Formula	Space group	System	Theory	Result
FeNiRh4Al2	#123	(100) surface, top layer FeRh2Al, then NiRh2Al and, on the other side, top layer NiRh2Al, then FeRh2Al	r2SCAN meta-GGA	avg. surface energy γs 2.22 J/m2; mean tensile surface stress τ (in-plane average) 3.2 N/m
B2 HoCd	-	(111) surface, top layer Ho, then Cd and, on the other side, top layer Cd, then Ho	r2SCAN meta-GGA	avg. surface energy γs 1.25 J/m2; mean tensile surface stress τ (in-plane average) 0.8 N/m
Pd16S7	#217	(100) surface, top layer S (out of 3 S), then 2 Pd and, on the other side, top layer 2 S (out of 3 S), then 2 Pd	r2SCAN meta-GGA	avg. surface energy γs 1.13 J/m2; mean tensile surface stress τ (in-plane average) 1.8 N/m
Sr13Si14O	#12	(001) surface, top layer SrO, then Si and, on the other side, top layer Si, then 2 Sr	r2SCAN meta-GGA	avg. surface energy γs 0.75 J/m2; mean tensile surface stress τ (in-plane average) 0.9 N/m
MgPd2PtO6	#65	(110) surface, top layer O, then PdPt and, on the other side, top layer O, then O and MgPd	r2SCAN meta-GGA	avg. surface energy γs 1.92 J/m2; mean tensile surface stress τ (in-plane average) 3.1 N/m
Ho2CuGe6	#38	(001) surface, top layer 2 Ge, then Cu and, on the other side, top layer 2 Ge, then Ho	r2SCAN meta-GGA	avg. surface energy γs 1.30 J/m2; mean tensile surface stress τ (in-plane average) 3.4 N/m
ErCu4Al8	#139	(101) surface, top layer Al, then Cu2Al2 and, on the other side, top layer Al, then ErCu2Al2	r2SCAN meta-GGA	avg. surface energy γs 1.26 J/m2; mean tensile surface stress τ (in-plane average) 1.9 N/m
PdU2S4	#43	(011) surface, top layer S, then Pd and, on the other side, top layer S, then S and U	r2SCAN meta-GGA	avg. surface energy γs 0.56 J/m2; mean tensile surface stress τ (in-plane average) 1.8 N/m
CeNiC2	#38	(100) surface, top layer a half-occupied layer of Ce, then NiC2, pattern: 2 of 2 that end so	r2SCAN meta-GGA	avg. surface energy γs 1.62 J/m2; mean tensile surface stress τ (in-plane average) 0.9 N/m
L10 PdZn	-	(100) surface, top layer Pd, then Zn and, on the other side, top layer Zn, then Pd	r2SCAN meta-GGA	avg. surface energy γs 1.73 J/m2; mean tensile surface stress τ (in-plane average) 1.0 N/m
PdN2Se	#63	(010) surface, top layer Se, then 2 Pd and, on the other side, top layer 2 N, then 2 N	r2SCAN+rVV10	avg. surface energy γs 0.063 J/m2; cleavage energy per unit area 7.9 meV/Å^2; mean tensile surface stress τ (in-plane average) 0.1 N/m
CaPd2Al3	#191	(10-10) surface, top layer 2 Al, then Pd and, on the other side, top layer Pd, then Ca	r2SCAN meta-GGA	avg. surface energy γs 1.37 J/m2; mean tensile surface stress τ (in-plane average) 1.0 N/m
sillimanite-type LiZn(SO4)F	-	(101) surface, top layer O (out of SOF), then 2 O, ZnO, S2O (out of S2O2) and ZnO and, on the other side, top layer O (out of S2O2), then SF (out of SOF) and O	r2SCAN meta-GGA	avg. surface energy γs 0.57 J/m2; height of occupied surface states above the valence-band maximum (VBM) 0.86 eV; unoccupied surface-state position below the conduction band edge 0.32 eV; mean tensile surface stress τ (in-plane average) 1.1 N/m
HgCd3Te4	P-4m2	(100) surface, ending in HgCdTe2 over Cd2Te2 and, on the other side, ending in Cd2Te2 over HgCdTe2	r2SCAN+rVV10	avg. surface energy γs 0.34 J/m2; mean tensile surface stress τ (in-plane average) 0.3 N/m
C12H24INaO6	R-3	(11-20) surface, ending in H (out of HO) over H (out of 3 H), HC and O and, on the other side, ending in H over 2 H (out of 3 H), C, HO, O (out of HO) and C	r2SCAN+rVV10	avg. surface energy γs 0.21 J/m2; mean tensile surface stress τ (in-plane average) 0.1 N/m
Ti3Sn	#221	(110) surface, top layer TiSn, then 2 Ti and, on the other side, top layer 2 Ti, then TiSn	r2SCAN meta-GGA	avg. surface energy γs 1.78 J/m2; mean tensile surface stress τ (in-plane average) 1.2 N/m